{"formula": "HfZrO4", "sg": "Pc", "case": "Ga on Hf's site next to W on Hf's site, polar orthorhombic phase, Hf and Zr in alternate (001) planes, charge -1, spin 1, about C1 symmetry, nucleus: Zr with 7 O at 2.02 to 2.31 Å, 3.41 Å from the atom with the most spin", "xc": "DD-PBE0 on HSE06 geometries", "remark": "hardly checked against measurements for such a metal; the isotropic part lacks core polarization", "⁹¹Zr anisotropic hyperfine coupling constant b (A∥ = a + 2b) [MHz]": 0.25}
{"formula": "baddeleyite (zirconium dioxide)", "case": "niobium–gallium defect pair (Nb_{Zr}–Ga_{Zr}), charge +1, spin 1/2, about C1 symmetry, nucleus: Zr with 7 O at 2.04 to 2.27 Å, 2.27 Å from the atom with the most spin", "xc": "r2SCAN on HSE06 geometries", "remark": "a lower, rearranged state exists; the isotropic part lacks core polarization; in a test radical the isotropic part was over 25% off the all-electron value", "⁹¹Zr anisotropic hyperfine coupling constant b (A∥ = a + 2b) [MHz]": 0.64}